Computed values

With transition-state theory on r2SCAN+rVV10 (no better than guessing on published processes), we obtain for the initial uptake of tetrakis(tert-butoxo)hafnium after the inhibitor (dimethylamino)trimethylsilane (100 Pa; a full layer wherever it stays) on bare Ru(0001) versus amorphous HfO2 with 6.7 OH per nm² (precursor at 10 Pa) (remark: this method missed its lab check on sticking probabilities; first steps on ideal surfaces, not a film's selectivity; one patch of a glass that a learned potential made; this approach missed its lab check on selectivity; uptake on HfO2 is rough; uptake on Ru(0001) may be too high) a log10 of the uptake rate on Ru(0001) over that on HfO2 (150 °C) of 4.3 and a log10 of the uptake rate on Ru(0001) over that on HfO2 (250 °C) of 3.9.